With scalar-relativistic Hartree-Fock, we obtain for an isolated pair of neutral H and Sr atoms (lowest electronic state found, relative to the separate atoms) (remark: not checked against measurements) an interatomic potential energy U(r) at r = 1.2 Å of 6.163 eV, an interatomic potential energy U(r) at r = 1.3 Å of 4.003 eV, an interatomic potential energy U(r) at r = 1.4 Å of 2.379 eV, an interatomic potential energy U(r) at r = 1.5 Å of 1.161 eV and an interatomic potential energy U(r) at r = 1.6 Å of 0.258 eV.
Calculations on the band of the rock of GeH3 bonded to Si (mixed with the motion of the slab's own bonds; 4 modes per cell) at the reacting site after the step Ge2H6(g) → GeH3* + GeH3* (at the two atoms of one dimer (bare Si and bare Si)) on Si (001) (2×1 phase, H-capped elsewhere) (supercell cross-section 2.4 nm²) with r2SCAN+rVV10 (remark: the product may have lower forms) yield a relative weight of the specified vibration in the band of 66 %.
With scalar-relativistic r2SCAN, we obtain for an isolated neutral S–Ta atom pair (ΔE = E_pair − ΣE_atom, lowest electronic state identified) (remark: not checked against measurements; lacks spin-orbit coupling, which matters here) an interatomic potential energy U(r) at r = 0.9 Å of 197.2 eV, an interatomic potential energy U(r) at r = 1 Å of 123.4 eV, an interatomic potential energy U(r) at r = 1.1 Å of 78.06 eV, an interatomic potential energy U(r) at r = 1.2 Å of 49.40 eV, an interatomic potential energy U(r) at r = 1.3 Å of 30.64 eV and an interatomic potential energy U(r) at r = 1.4 Å of 17.37 eV.
Calculations on an isolated neutral Ru–Os atom pair (lowest electronic state found, unrestricted calculation) with scalar-relativistic PBE0 (remark: unlike r2SCAN's) yield a net number of unpaired spins at a separation of 1.6 Å of 0.00 and a net number of unpaired spins at a separation of 1.8 Å of 0.00.
With r2SCAN+rVV10, we obtain for the Rh cluster of 2 atoms on β-Si3N4(10-10) carrying 4.5 NH2/nm² and 4.5 NH/nm² (lowest-energy 3D or upright configuration) (remark: may include a change of the surface itself; an atom lies within the surface) a shortest intracluster Rh–Rh distance of 2.34 angstrom, a d_min to surface N of 2.01 angstrom, a cluster net charge from Bader analysis of -0.24 e, a net Hirshfeld spin moment of the cluster of 0.0 μ_B and an E_adh (vs. isolated cluster at its as-adsorbed geometry, positive if bound) of 2.43 eV.
Calculations on the reaction H(g) → H(surface) on clean TiN(100) surface after uptake of 5.6 H atoms/nm² (0.71 nm^2 surface supercell) with rev-vdW-DF2//r2SCAN+rVV10 (remark: not checked against measurements; a rebuilt layer, which a real surface needn't reach) yield a mean energy of reaction for building up this coverage from zero of -2.27 eV.
Calculations on polar orthorhombic (Pca21) ZrO2 with La on 6.25% of the cation sites, Ce on 3.12% of the cation sites and compensating vacancies on 1.56% of the O sites (stress-free, one quasi-random Zr29La2CeO63 cell, uniform polarization reversal with the polar and spacer layers swapping roles) with r2SCAN+rVV10 yield an average anion displacement relative to the cations of 0.494 angstrom and an anion effective charge Z_eff averaged over its displacement of -1.97 e.
Calculations on the solute element Ag at the (111)-oriented free surface of cubic Ni (No. 225) (surface: unreconstructed (557), step type: A, terrace width: 12.0 Å, step length per Ag: 7.3 Å, substitution site: mid-terrace Ni (top layer)) with RPBE on rescaled PBEsol geometries yield a μ(Ag) of 0.0 μ_B.
Calculations on an O atom (of a hydroxyl; neighbours In at 2.12 Å (which has 5 O), In at 2.14 Å (5 O); H at 0.981 Å; 0.98 Å from the defect) at interstitial H (charge +1; as a hydroxyl; nearest metals In at 2.6 Å, In at 2.7 Å, In at 2.7 Å, Zn at 2.9 Å and Ga at 3.0 Å) in amorphous oxide with a metal composition of In:Ga:Zn = 3:1:2 with LAK ΔSCF on r2SCAN geometries (remark: a learned potential made the glass; the structure isn't a minimum in HSE06; without the cell's charged background, about 0.2 eV higher per unit of positive charge) yield an O 1s core-level shift (CLS) from the mean O binding energy in the pristine film of 1.58 eV.
Calculations on a Ta-for-In substitution in c-In2O3 (In site with C2 symmetry, charge state +2, free-carrier scattering neglected, defect concentration 1 × 10²⁰ cm⁻³) with PBEsol (partly with r2SCAN force constants) + T-matrix and Boltzmann transport (remark: the same calculation in r2SCAN missed its lab check on dopants that give free carriers; the defect's scattering is probably a little low) yield a phonon thermal conductivity degradation (T = 300 K) of 11 % and a defect-induced thermal resistivity at 300 K of 9.3 m K/kW.
With r²SCAN, we obtain for a Mg-for-Hf substitution in triclinic ordered Hf0.5Zr0.5O2 (No. 2) (ordered phase of the alloy) a Q_Bader(Mg), q = 0 of 1.77 e and a Q_Bader(Mg), q = -2 of 1.78 e.
With ωB97M-V//ωB97X-D3(BJ), we obtain for the gas-phase dissociative ionization e⁻ + Ga(C5Me5)Me → GaMe⁺ + C5Me5 + 2 e⁻ (remark: not checked against measurements) a thermodynamic energy threshold E_thr at 0 K of 8.83 eV.
With transition-state theory on HSE06-D3(BJ)//r2SCAN+rVV10, we obtain for the reaction Ru(tmm)(CO)3 → Ru(tmm)(CO)2* + CO (Ru(tmm)(CO)3 = tricarbonyl(trimethylenemethane)ruthenium) at a full inhibitor layer of ethanol (bound by EtOH + OH* → C2H5O* + H2O; 5.4 per nm²), less one molecule per cell, on a-Al2O3 (7.2 OH/nm²) (A = 1.11 nm², P = 10 Pa) (remark: not checked against measurements; a product has no bond to the surface, and might desorb; no saddle was found; one patch of a glass that a learned potential made; the products lie above the transition state; the slab has a lower form; with estimated vibrations) a log10(r_net / s⁻¹) per site at 150 °C, competing reactions neglected of -22.4, a log10(r_net / s⁻¹) per site at 250 °C, competing reactions neglected of -18.0 and a log10(r_net / s⁻¹) per site at 350 °C, competing reactions neglected of -14.9.
Calculations on the formation of [Al(H2P2O7)(H2O)5]⁺ and H2O from [Al(H2O)6]³⁺ and H2P2O7²⁻ in aqueous solution (ligand, in any protonation state: pyrophosphate) with ωB97M-V/C-PCM//B3LYP-D4 with no outer waters (remark: the same calculation in ωB97M-V/SMD missed its lab check) yield a log K for binding at 25 °C of 28.6.
Calculations on monoclinic (P21/c) HfO2 with Sc on 3.12% of the cation sites and H on 1.56% of the anion sites (stress-free, one quasi-random Hf31ScO63H cell) with r2SCAN+rVV10 yield a mass density ρ of 9.987 g/cm³ and an effective frequency of the polar phonons of 352 cm^-1.
With r2SCAN ΔSCF on r2SCAN+rVV10 geometries, we obtain for an O atom (in C5MoO5; bonded to C, and to Mo of the surface; O-C 1.18 Å, O-surface Mo 2.46 Å) of reacted Mo(CO)6 (split into C5MoO5 (on Mo and O) and CO (on Mo)) on p(2×1)-O/Mo(110) (0.5 ML, threefold hollow) (coverage = 0.89/nm2) (remark: its lab check passed, but had no case like this; other products may be lower) an O 1s BE (vs. EF, one-point calibration to experiment) of 531.92 eV.
Calculations on interstitial F in a non-crystalline In-Ga-Zn mixed oxide (In:Ga:Zn = 3:2:1 by moles of metal) (charge -1, as a fluoride ion, with F bonded to In at 2.11 Å, Zn at 2.23 Å, In at 2.28 Å, Zn at 2.37 Å) with r²SCAN (remark: a learned potential made the glass) yield an ω_max of the defect (harmonic, host fixed) of 435 cm^-1 and a Bader charge of that F of -0.79 e.
Calculations on wz-AlN:Mg,Ta with 16.7% Mg and 8.33% Ta as percentages of all cation sites ((0001) film, -3% biaxial strain, one Al36Mg8Ta4N48 SQS) with GGA-PBEsol (remark: the same calculation in r2SCAN+rVV10 missed its lab check) yield an ε∞ perpendicular to c of 4.96 and an electronic dielectric constant along [0001] of 5.27.
With r2SCAN ΔSCF, we obtain for the O-F pair (O_i–F_i) in zincblende Si0.5Ge0.5 (an ordered alloy, charge +1, atom: F with 1 Si at 1.67 Å and 1 Ge at 2.11 Å, part of the defect) (remark: such values missed their lab check, which had only other elements; one k-point can split like atoms by about 0.3 eV) a F 1s core-level binding energy shift relative to interstitial F in charge state -1 of 3.19 eV, an initial-state term of ΔEB(F 1s) (reference: interstitial F, defect charge -1) of 2.70 eV and a F 1s XPS shift due to final-state effects (referenced to interstitial fluorine in the -1 charge state) of 0.49 eV.
Calculations on the reaction 1/2 Br2(g) → Br(surface) on Ir(111) surface carrying 5.2 adsorbed bromine atoms per nm², with no termination before adsorption (0.76 nm^2 surface supercell) with r2SCAN+rVV10 (remark: this method missed its lab check) yield a mean energy of reaction for building up this coverage from zero of -1.99 eV and an incremental reaction energy, averaged from 3.9 per nm² up to this coverage of -1.89 eV.
With HISS, we obtain for the C_Si defect near the polar-face SiO2/4H-SiC interface (3.8 Å into the 4H-SiC from interface 2, the C face, (000-1), of 4H-SiC against SiO2, at a site bonded to 4 C, Fermi level at the VBM of 4H-SiC, against graphite and Si) (remark: one site in one model; not checked against measurements) an E_form(q = 0) of 4.26 eV.
With HSE06 ΔSCF on r2SCAN geometries, we obtain for the Zr-S pair (Zr_Si–S_O) in low quartz (SiO2) (charge 0, atom: Zr with 3 O at 1.93 to 1.94 Å and 1 S at 2.40 Å, part of the defect) (remark: such values missed their lab check, which had only other elements) a ΔEB(Zr 3d) relative to Zr_Si (q = 0) of -0.30 eV.
With RPBE, we obtain for a substitutional Ti dopant in hcp Ru (remark: the same calculation in PBEsol missed its lab check) a P_min, lowest principal value of the elastic dipole tensor Pij (P > 0 for expansion) of 2.9 eV, an intermediate principal elastic dipole component (sign convention: positive = expansive) of 2.9 eV and a largest principal value of the elastic dipole tensor (positive for lattice expansion) of 5.0 eV.
With scalar-relativistic Hartree-Fock, we obtain for an isolated pair of neutral He and Sb atoms (lowest electronic state found, head-on collision, by centre-of-mass energy) (remark: not checked against measurements) a r_min(E = 1000 eV) of 0.2857 angstrom and a r_min(E = 3000 eV) of 0.1624 angstrom.